First-principles data

## CdHg4S5 (Cm, monoclinic), (010) surface plane, thickness t = 4.2 Å
DFT (PBEsol) results
surface energy: 0.22 J/m²

## LaScPt2Zn (I-4m2, tetragonal)
MS-B86bl results
density of states within about 0.2 eV of the Fermi level: 0.684 states/eV per atom

## RbNa2Au3Sb2 (R-3m, rhombohedral)
HSE12 results
theoretical band gap: 0.92 eV

## Nb2Ge (I4/mcm), Hf substituting for Nb, 1 in 16
DFT (PBEsol) results
substitution energy: -0.47 eV

## YScPd2Ga2 (P-3m1, trigonal), (11-20) surface plane, thickness t = 8.8 Å
r2SCAN meta-GGA results
mean distance to the nearest neighbour: 2.657 Å
distance between the film's outermost nuclei: 6.896 Å
shortest distance between two atoms: 2.519 Å

## zinc blende GaAs, molybdenum-for-gallium substitution, 1-in-16 replacement
r2SCAN meta-GGA results
lattice constant a: 5.675 Å
mean distance from the doped site to its 4 nearest neighbours: 2.448 Å
change in volume per atom: 0.414 %

## Sr2PdLiAs2 (Amm2, orthorhombic)
PET-OMat-S (machine-learned potential) results
volume: 24.1 Å³ per atom

## CaTaIr (P4/nmm, tetragonal), (101) surface plane, thickness t = 7.5 Å
r2SCAN meta-GGA results
work function: 3.60 eV